Compound, Space group, System, Theory, Remark, Result
rhombohedral Cr2Se3, "R-3, rhombohedral", "Sn dopant on a Cr site (Sn_Cr) (site 1 of 3), 25% Sn doping", PBEsol, -, average DOS within approximately ±0.4 eV of the Fermi level 0.315 states/eV per atom; spin polarization near the Fermi level 47.06 %; total spin magnetic moment of the cell 8.694 μ_B; largest on-site spin moment 2.818 μ_B
SnGe4C, "P3m1, trigonal", "Ga dopant on a Sn site (Ga_Sn), 1 out of 4", r2SCAN, -, average DOS within approximately ±0.4 eV of the Fermi level 0.145 states/eV per atom
Hf4ZrTi2IrSi8, Pm, "Na substituting for Hf (site 3 of 4), 12.5% Na", r2SCAN, -, average DOS within approximately ±0.4 eV of the Fermi level 0.381 states/eV per atom
ScV2N2Br, "P-6m2, hexagonal", "Se dopant on a Br site (Se_Br), 1 out of 4", PBE, -, average DOS within approximately ±0.4 eV of the Fermi level 0.707 states/eV per atom; spin polarization near the Fermi level 6.76 %; total spin magnetic moment of the cell 1.539 μ_B; largest on-site spin moment 0.553 μ_B
TaNbP2, "Pmm2, orthorhombic", -, WC, "doubtful: the average over energy may be far from the value at the Fermi level itself, and can even change the other way", average DOS within approximately ±0.4 eV of the Fermi level 0.238 states/eV per atom
Ni2Cu3Al5, "Cm, monoclinic", -, PBEsol, -, average DOS within approximately ±0.4 eV of the Fermi level 0.290 states/eV per atom
TiCrC2, "R-3m, rhombohedral", "neutral Ti-site vacancy (V_Ti), cell size N_atoms = 28", PBE, -, average DOS within approximately ±0.4 eV of the Fermi level 0.483 states/eV per atom
RhIrO4, Pmn21, -, PBE, -, average DOS within approximately ±0.4 eV of the Fermi level 0.512 states/eV per atom
AgAu7, "Fm-3m, cubic", "Pd dopant on an Au site (Pd_Au) (next to 2 Ag and 10 Au), 1 out of 28", r2SCAN+D3(BJ), -, average DOS within approximately ±0.4 eV of the Fermi level 0.264 states/eV per atom
Ru2PSb, Pmn21, "Se substituting for P, 25% Se", PBE, "doubtful: the average over energy may be far from the value at the Fermi level itself, and can even change the other way", average DOS within approximately ±0.4 eV of the Fermi level 0.615 states/eV per atom
Ti2GeSi3, C222, "neutral Ge-on-Si antisite (next to 3 Ge, 6 Si and 5 Ti), 24-atom cell", PBEsol, -, average DOS within approximately ±0.4 eV of the Fermi level 0.353 states/eV per atom
rock-salt TiN, Fm-3m, "neutral Ti vacancy, 32-atom cell", PBEsol, "doubtful: the k-mesh, or the interpolation on it, may be too coarse", average DOS within approximately ±0.4 eV of the Fermi level 0.395 states/eV per atom